Simulation summary

Within PET-OMat-S (machine-learned potential), Pb2Sn2TeSSe2 (P4/mmm) (3 + 3 superlattice) is found to have a volume of 29.6 Å³ per atom. Within PBE, orthorhombic Li2VSeS (No. 35) (2/2 superlattice) is found to have a net moment of 0.48 μB per atom. tetragonal ThNBr (No. 129) was studied in PBEsol (remark: doubtful: it relaxed to a cell whose proportions differ from the given one's by over 8%), where its hole mass (harmonic mean over directions) equals 0.988 m_e, its shear modulus (Hill average) equals 39.43 GPa, its Young's modulus (Hill average) equals 96.81 GPa, its elastic constant C11 equals 178.1 GPa, its elastic constant C12 equals 60.19 GPa and its elastic constant C13 equals 44.70 GPa. A two-dimensional structure of PtS2 (parallel-stacked bilayer, S on top of S) was studied in PBE, where its ionization potential equals 6.03 eV. A sheet of MnS2 (two layers, turned 180°, S over S) was studied in PBE+D3(BJ), where its lattice constant a equals 3.283 Å, its mean distance to the nearest neighbour equals 2.320 Å, its height between the outermost atoms equals 8.834 Å and its spacing of the two layers' centres equals 6.154 Å. Within PW91, rhombohedral Li2NbBiO6 (No. 148) (1/1 superlattice) is found to have a hole mass (harmonic mean over directions) of 2.304 m_e. Within PBE, trigonal IrPt2Cu3 (No. 156) is found to have a calculated band gap of 0.00 eV. Within PBE+D3(BJ), a two-dimensional structure of InGaSeTe is found to have a lattice constant a of 4.037 Å, a mean distance to the nearest neighbour of 2.639 Å and a height between the outermost atoms of 5.250 Å.